HISS predicts that a dangling bond on a Ga atom bonded to three N, with O added, near the interface of SiO2 on the polar orientations of Al0.25Ga0.75N (0.6 Å into Al0.25Ga0.75N from its metal-face (0001) plane, which forms interface 1 with SiO2) (remark: one site in one model; shallow levels aren't counted; a lower structure may be missing; the passivant also bonds to other atoms; the passivant doesn't stay bonded at the defect; the defect moves or rebonds away from this site) has an energetically favoured charge state with EF at the top of the Al0.25Ga0.75N valence band of 1 e and a q(EF = E_CBM), Al0.25Ga0.75N of -1 e.
LAK on r2SCAN geometries predicts that a Ga atom (bonded to 4 O at 1.81 to 1.89 Å) (the 3rd highest in coupling of 3 such) in In-Ga-Zn oxide (amorphous, 2:3:1 metal atomic ratio) (quenched sample no. 4, free of defects) (remark: such values missed their lab check; a learned potential made the glass) has a nuclear quadrupole coupling constant C_Q of ⁷¹Ga of -21.1 MHz.
binary-encounter-Bethe (BEB) theory on G0W0 levels//ωB97X-D3(BJ) predicts that gaseous SbOBr2 (name: dibromooxoantimony) (remark: not checked against measurements) has a total electron impact ionisation cross-section at 100 eV of 13.2 Å², a total electron impact ionisation cross-section at 200 eV of 10.0 Å², a total electron impact ionisation cross-section at 500 eV of 5.70 Å² and a total electron impact ionisation cross-section at 1000 eV of 3.40 Å².
rev-vdW-DF2 gives the reaction cyclo[C(CH3)N(CH3)SiHN(CH3)]* → SiHN(C(CH3)(NCH3))(CH3)* on Ni/Si-terminated NiSi(010) (axes b < a < c) (remark: this method missed its lab check) a reaction barrier measured from the adsorbed reactant of 0.11 eV.
HSE06 predicts that Tc on the Ti site (TcTi) in tetragonal SrTiO3 (space group I4/mcm) (charge +2, spin 1/2, about C1 symmetry, nucleus: O with 1 Ti at 1.96 Å, 1 Tc at 1.98 Å and 2 Sr at 2.73 to 2.75 Å, 1.98 Å from the atom with the most spin) (remark: some of the distortion may be the host's own) has a ¹⁷O A_iso of -1.65 MHz, a ¹⁷O anisotropic hfi parameter (A∥ − a)/2 of -7.96 MHz, a ¹⁷O nuclear quadrupole coupling e²Qq/h of -3.08 MHz, an asymmetry parameter η of 0.17, a net spin within the atom's Voronoi cell of 0.052 electrons and a Np↑ − Np↓ in the atom's PAW sphere of 0.033 electrons.
ωB97M-V//ωB97X-D3(BJ) predicts that gaseous GaMe2(PH3) (name: dimethyl(phosphine)gallium) (remark: not checked against measurements) has an adiabatic EA (anion relaxes to weakly associated fragments) of 0.90 eV and an anion VDE (anion is a weakly bound complex of fragments) of 1.40 eV.
ωB97M-V//ωB97X-D3(BJ) predicts that the gas-phase insertion WF6 + SiHCl → W(SiHClF)F5 (remark: this method missed its lab check on transition metals' reaction enthalpies) has a heat of reaction ΔH at 298 K of -157.1 kJ mol⁻¹, a Gibbs free energy of reaction at 100 °C and 1 bar of -103.2 kJ mol⁻¹, a Gibbs free energy of reaction at 200 °C and 1 bar of -87.7 kJ mol⁻¹, a Gibbs free energy of reaction at 300 °C and 1 bar of -72.1 kJ mol⁻¹ and a Gibbs free energy of reaction at 400 °C and 1 bar of -56.6 kJ mol⁻¹.
harmonic transition-state theory on rev-vdW-DF2 gives the elementary step Ru(CH3CH(CH2)CH3)Cl(CO)3* + H* → RuCl(CO)3* + CH3CH(CH3)CH3* over RuAl(110) with mixed Al/Ru termination (remark: this method missed its lab check on barriers; a much lower path may exist) a log10 of the reverse reaction rate per site in s⁻¹ at unit coverages and 300 °C of -2.4.
G0W0@ωB97X-D3(BJ)//ωB97X-D3(BJ) gives gaseous P(OH)2 (name: dihydroxophosphorus) (remark: not checked against measurements) a BE of occupied level 1 (levels counted from the highest, degeneracies grouped) of 7.7 eV, a BE of occupied level 2 (levels counted from the highest, degeneracies grouped) of 11.3 eV, a BE of occupied level 3 (levels counted from the highest, degeneracies grouped) of 12.0 eV, a BE of occupied level 4 (levels counted from the highest, degeneracies grouped) of 12.8 eV, a BE of occupied level 5 (levels counted from the highest, degeneracies grouped) of 13.4 eV and a BE of occupied level 6 (levels counted from the highest, degeneracies grouped) of 13.8 eV.
(RPA+rSE)@PBEsol//r2SCAN+rVV10 predicts that the reaction O(surface) + H2S(g) → S(surface) + H2O(g) on initially bare bixbyite Y2O3(111), after replacing 4.6 O per nm² by S (1.94 nm² cell) (remark: not checked against measurements; a rebuilt layer, which a real surface needn't reach; rSE may overbind here) has an integral reaction energy at this coverage, averaged from zero coverage of 0.27 eV.
r2SCAN gives F-43m AlSb containing 5.4×10²⁰ cm⁻³ of O_Sb defects (3.12% of Sb sites) (ordered neutral dopants, undoped-host lattice (r2SCAN+rVV10), site sym. 3m) (remark: not checked against measurements) an average bond length around O of 2.314 angstrom, a d_min(O–NN) of 1.919 angstrom, a maximum nearest-neighbor (NN) distance d_max of O of 3.498 angstrom, a magnitude of the O off-centring from the lattice site of 0.77 angstrom, a total moment μ_tot per dopant of 0.99 μ_B and an average distance from the original host atom to its nearest neighbors before substitution of 2.667 angstrom.
HSE06 predicts that F on the C site (FC) in 3C-SiC (N↑ − N↓ equivalent to 0 μB at q = +3 and 1 μB at q = +2) has a ΔQ (+3/+2) of 0.52 amu^½ Å and a largest atom displacement on changing charge state, +3/+2 of 0.09 angstrom.